* rhombohedral InAg₂ (112̄0) surface (R3m, no. 160), 7.6 Å film: DFT-LDA surface energy γ 0.81 J/m2
* orthorhombic NiCoSi₂ (110) surface (Pmm2, no. 25), 4.3 Å film: DFT-LDA (remark: doubtful: it includes the strain energy of another functional's geometry) surface energy γ 1.82 J/m2
* InGaAl2N4 (Cm), (010) surface, 4.9 Å film: PET-MAD-S 1.6+D3(BJ) (machine-learned potential) surface energy γ 2.21 J/m2
* monoclinic ordered Sc₀.₇₅Al₀.₂₅N (010) surface (C2/m, no. 12), 6.2 Å film: DFT-LDA (remark: doubtful: it includes the strain energy of another functional's geometry) surface energy γ 2.83 J/m2
* trigonal SiC (carborundum) (P3m1, no. 156), (112̄0) surface plane, 7.7 Å film: GGA-PBE (remark: doubtful: it includes the strain energy of another functional's geometry) surface energy γ 2.60 J/m2; vs experiment: SiC (hexagonal, P63mc): mean surface energy 3 J/m²
* hexagonal YBe₂N₂Br (112̄0) surface (P6̄m2, no. 187), 4.7 Å film: PET-OMat-S (machine-learned potential) (remark: doubtful: the cells may differ in a second way, such as a distortion that only some of them made, so their differences needn't come from the stated change) surface energy γ 0.20 J/m2
* orthorhombic Al₂GaAs₃ (100) surface (Imm2, no. 44), 8.0 Å film: PW91 (remark: doubtful: it includes the strain energy of another functional's geometry) surface energy γ 0.71 J/m2
* Bi2Te3-type In2Te3 (R-3m), (11-20) surface, 4.3 Å film: GGA-PBEsol surface energy γ 0.25 J/m2
* monoclinic ordered PtGe₀.₅Si₀.₅ (001) surface (P2₁/c, no. 14), 3.7 Å film: PET-OMAD-S (machine-learned potential) surface energy γ 1.15 J/m2
* orthorhombic Sn₈AuPd (010) surface (C222, no. 21), 5.9 Å film: WC (remark: doubtful: it includes the strain energy of another functional's geometry) surface energy γ 0.41 J/m2
* tetragonal ordered Sc₀.₅In₀.₅N (110) surface (P4/mmm, no. 123), 6.8 Å film: GGA-PBEsol surface energy γ 1.07 J/m2
* orthorhombic Ga₃P₂As (110) surface (Cmc2₁, no. 36), 11.4 Å film: GGA-PBEsol surface energy γ 0.71 J/m2